| formula | system | theory | remark | result |
|---|---|---|---|---|
| MoO2Br2 adsorbed on Mo(110) precovered with 8.0 O per nm² | 1.12 nm² cell | RPBE//rev-vdW-DF2 | the same calculation in rev-vdW-DF2 missed its lab check on clean surfaces; the layer rearranges into a higher form than its reference, and a lower one may exist; it may split as it lands | adsorption energy, with more negative values meaning stronger binding -1.37 eV; change in adsorbate binding energy from the clean surface (positive = weakened, negative = strengthened) 1.93 eV |
| isolated neutral Rb–Tc diatomic system | lowest electronic state found, the interaction energy over the bare nuclei's repulsion | scalar-relativistic r2SCAN | not checked against measurements; r2SCAN's free Tc atom has a configuration that isn't the lowest in CCSD(T) | screening function of the repulsive pair potential at 1 Å 0.00852; screening function of the repulsive pair potential at 1.1 Å 0.00598; screening function of the repulsive pair potential at 1.2 Å 0.00421; screening function of the repulsive pair potential at 1.3 Å 0.00299; screening function of the repulsive pair potential at 1.4 Å 0.00213; screening function of the repulsive pair potential at 1.5 Å 0.00149 |
| gas-phase reaction Ge(OEt)4 + HF → GeF(OEt)3 + EtOH | - | PBE0-D3(BJ) | not checked against measurements | molar enthalpy of reaction, Δ_rH_m, at 298 K -20.4 kJ/mol; ΔS(298 K, 1 bar) for the reaction 51 J/(mol K) |
| monoclinic hafnia | substitutional Au impurity at the Hf site, in its lowest form at each charge | DD-r2SCAN | not checked against measurements | relaxation volume of the defect with charge +2, electron chemical potential at the VBM -0.7 Å3; V_rel (q = +2, E_F = CBM) 1.8 Å3 |